HSE06 predicts that Zr4Ni7Ge6 [Im-3m] has a density of states within about 0.4 eV of the Fermi level of 0.618 states/eV per atom.
MS0 predicts that a neutral Hf vacancy (Vac<sub>Hf</sub>) (next to 3 Hf, 1 Mo and 12 V) in Hf<sub>3</sub>MoV<sub>8</sub> [Cm] (supercell of 36 atoms) has a density of states within about 0.4 eV of the Fermi level of 1.318 states/eV per atom.
LDA predicts that NiPd<sub>3</sub>Se<sub>4</sub> [P4<sub>2</sub>/m] (remark: doubtful: the average over energy may be far from the value at the Fermi level itself, and can even change the other way) has a density of states within about 0.4 eV of the Fermi level of 0.626 states/eV per atom.
PBEsol gives a Ta atom occupying a Zr lattice site (Ta<sub>Zr</sub>) in BiScZr [I4/mmm] (1/10 substitution) a density of states within about 0.4 eV of the Fermi level of 0.914 states/eV per atom.
r²SCAN predicts that Co<sub>3</sub>Ti [P6<sub>3</sub>/mmc] (remark: doubtful) has a density of states within about 0.4 eV of the Fermi level of 0.815 states/eV per atom, a spin polarisation near the Fermi level of -83.01 % and a largest spin moment on one atom of 1.357 μB.
r²SCAN gives a vanadium atom occupying a Ta lattice site in Re<sub>3</sub>S<sub>4</sub>TaTe<sub>4</sub> [R3m] (1/4 substitution) a density of states within about 0.4 eV of the Fermi level of 0.395 states/eV per atom.
r²SCAN gives AgCo<sub>2</sub>Cu [Cm] a density of states within about 0.4 eV of the Fermi level of 0.588 states/eV per atom, a spin polarisation near the Fermi level of -56.52 % and a largest spin moment on one atom of 1.967 μB.
OFR2 predicts that Pd<sub>3</sub>S [Cmcm] (remark: doubtful: the average over energy may be far from the value at the Fermi level itself, and can even change the other way) has a density of states within about 0.4 eV of the Fermi level of 0.557 states/eV per atom.
PBEsol predicts that Al<sub>9</sub>GaMn<sub>3</sub> [Cm] (pair in the close arrangement) has a density of states within about 0.4 eV of the Fermi level of 0.521 states/eV per atom, a spin polarisation near the Fermi level of 7.77 %, a net spin moment of the cell of 4.059 μB, a largest spin moment on one atom of 0.872 μB and an interaction energy of the pair (negative for attraction) of -0.132 eV.
PBEsol gives a Zn atom occupying an Ag lattice site (Zn<sub>Ag</sub>) (site 1 of 2) in Ag<sub>3</sub>Au<sub>12</sub>Mn [P4/mmm] (1/6 substitution) a density of states within about 0.4 eV of the Fermi level of 0.331 states/eV per atom, a spin polarisation near the Fermi level of -11.71 %, a net spin moment of the cell of 8.926 μB and a largest spin moment on one atom of 4.170 μB.
r²SCAN gives a Si atom occupying a Ge lattice site (Si<sub>Ge</sub>) in BiGe<sub>3</sub>Sc<sub>8</sub>Te<sub>4</sub> [R-3m] (1/6 substitution) a density of states within about 0.4 eV of the Fermi level of 0.252 states/eV per atom.
optB86b-vdW gives a P atom occupying a N lattice site (P<sub>N</sub>) in CCr<sub>3</sub>N [Cmcm] (1/6 substitution) a density of states within about 0.4 eV of the Fermi level of 0.891 states/eV per atom.